DFT results

Al_P (q = 0) in zinc-blende aluminum phosphide in F-43m, cubic (54 atoms per supercell) was studied in PBE, where its total magnetization of the cell equals 2 Bohr magnetons and its maximum local spin moment equals 0.265 Bohr magnetons.
Within r2SCAN+rVV10, α-alumina is found to have a calculated VBM–CBM gap of 7.0 eV. Experimentally, it has a band gap of 9.0 eV (sapphire, 300 K).
Within PBEsol, AuAg9In2 in P4/mmm, tetragonal is found to have a density of electronic states g(E) within roughly 0.4 eV on either side of the Fermi level of 0.282 states/eV per atom.
V_Se (q = 0) (site 4 of 6) in HfSnPtSe6 in P3m1, trigonal (36 atoms per supercell) was studied in PBE+D3(BJ), where its mean outward displacement of first-shell atoms from the defect site equals 0.068 angstrom and its greatest distance moved by any host atom equals 0.068 angstrom.